Q: What does r2SCAN with semicore states give for a Ga atom (bonded to 4 O at 1.81 to 1.87 Å) (the 3rd highest in coupling of 3 such) in amorphous Ga-Zn oxide (Ga:Zn = 2:1) (defect-free, quenched sample 3) (remark: such values missed their lab check; a learned potential made the glass)?
A: The ⁷¹Ga C_Q is -15.8 MHz.

Task: estimate the RPBE result for Cl substituting for Mo at the coincidence interface of tetragonal MoSi2(110) with O-terminated α-quartz SiO2(0001) (one solute atom per 1.59 nm², matched at 9:7 surface cells, rotated by 19°, SiO2 strained by 4.4% and 4%) (remark: not checked against measurements; an idealized interface, with no sites tried inside the SiO2; the partner has distorted; a lower, rearranged form isn't counted; the solute relaxes over 1 Å off that site).
Answer: impurity segregation energy at the most favourable site with respect to a substitutional lattice site in bulk MoSi2 (negative = exothermic) -6.82 eV